Calculations on Ba2Co5Ge4 in C2/m with DFT-PBEsol yield an average distance d_avg from Ba to the 11 nearest atoms of 3.402 Å.